Computed values

pristine TiN(100), dicarbonyl(cyclopentadienyl)(ethyl)ruthenium adsorbed, surface cell area 1.16 nm²
functional: r2SCAN+rVV10
shortest distance from the molecule's C to the surface's Ti: 2.24 Å
shortest distance from the molecule's O to the surface's Ti: 2.13 Å
elongation of the molecule's most stretched C-O bond on adsorption: 7 %
net Bader charge of the adsorbed molecule: -1.21 e

clean Mo(110) surface, reaction Si(OH)(OtBu)3 → Si(OH)(OtBu)2* + OtBu* (Si(OH)(OtBu)3 = tris(tert-butoxy)(hydroxy)silane) at a full inhibitor layer of butanethiol (bound by BuSH → C4H9S* + ½ H2; 5.9 per nm²), surface cell area 1.54 nm²
functional: rev-vdW-DF2//r2SCAN+rVV10
remark: not checked against measurements; a structure isn't fully relaxed; a surface atom is drawn up, over an unknown barrier; from a constrained structure, not a true saddle
transition-state energy (relative to the separated reactants): 9.86 eV
activation barrier (from the adsorbed state): 10.42 eV
shift of the transition-state energy by the inhibitor (inhibited less uninhibited surface, each at its best site): 11.26 eV

amorphous MoO3 with 4.1 OH per nm² (a model of molybdenum's native oxide), carrying the product of O-H* + Mo(NMe2)4 → O-Mo(NMe2)3* + HNMe2, reaction Mo(NMe2)3* + H2 → MoH(NMe2)2* + HNMe2, surface cell area 1.46 nm²
functional: r2SCAN+rVV10
remark: its electronic state is in doubt; one patch of a glass that a learned potential made; the precursor's own reaction is doubtful
Bader charge of the reacting Mo atom at the transition state: 2.24 e
Bader charge of the reacting N atom at the transition state: -1.14 e

amorphous SiO2 with 4.1×10¹⁴ OH/cm², MoCl5 adsorbed on a full inhibitor layer of octylphosphonic acid (bound by OctPO3H2 + OH* → PC8H18O3* + H2O; 4.1 per nm²), less one molecule per cell,, 1.45 nm² supercell, gas pressure 10 Pa
functional: transition-state theory on rev-vdW-DF2//r2SCAN+rVV10
remark: not checked against measurements; one patch of a glass that a learned potential made; the reference layer relaxed to a lower form; the slab has a lower form; with estimated vibrations
log10 of the equilibrium fractional coverage by the intact molecule, ignoring reactions (400 °C): -7.9